r²SCAN gives Li$_{5}$H$_{4}$F (R3m) a volume of 9.8 Å³ per atom.
r²SCAN gives YBiTe3 (R3m) a volume of 35.7 Å³ per atom.
derived from perturbation theory for the dielectric response (r²SCAN) gives orthorhombic perovskite ZrBaS$_{3}$ a largest principal refractive index of 2.89 and a largest principal Born charge of Zr of 7.69 e.
r²SCAN gives Au$_{2}$SO$_{3}$ (R-3) a volume of 20.1 Å³ per atom.